Simulation summary

Crystal; Symmetry; Case; Functional; Remark; Result
FeIn2; Fddd; -; GGA-PBEsol; not the ground state; formation energy 0.32 eV per atom
V4AlSn; I422; on the lattice of Ta4AlSn; r²SCAN; -; "elastic constant C33 190.6 GPa; elastic constant C44 47.05 GPa; Poisson's ratio (Hill average) 0.234; longitudinal speed of sound in a polycrystal 4.508 km/s; transverse speed of sound in a polycrystal 2.656 km/s; elastic Debye temperature 333.0 K"
Sb2S7; P-1; -; PET-MAD-S 1.6+D3(BJ) (machine-learned potential); -; volume 26.1 Å³ per atom
Pb2ZnO2Cl2; C2/m; at the lattice parameters of Sn2ZnO2Cl2; HSE; -; calculated band gap 3.67 eV
AuPO2; Pm; -; PBEsol+D3(BJ); doubtful: it includes the strain energy of another functional's geometry; formation energy -1.04 eV per atom
MoPtAl; Cmmm; -; GGA-PBEsol; without LO-TO splitting; highest zone-center phonon frequency 336 cm⁻¹
HgGaSbS; R3m; -; SevenNet-l3i5 (machine-learned potential); -; "elastic constant C44 15.55 GPa; Poisson's ratio (Hill average) 0.298; longitudinal speed of sound in a polycrystal 3.046 km/s; transverse speed of sound in a polycrystal 1.634 km/s; elastic Debye temperature 177.7 K"
Ba3MnSb2O6; P-3m1; -; r²SCAN; -; volume 17.4 Å³ per atom
PtAg3; Pm-3m; -; EAM (force field); -; volume 15.9 Å³ per atom
C8H6N2S6; P21/c; -; optB88-vdW; -; calculated band gap 0.53 eV
ErOH; F-43m; -; GGA-PBEsol; -; net magnetic moment 1.00 μB per atom
IrNiCu2; C2/m; -; r²SCAN; -; "shortest distance from Ni to its first shell of neighbours 2.545 Å; longest distance from Ni to its first shell of neighbours 2.602 Å"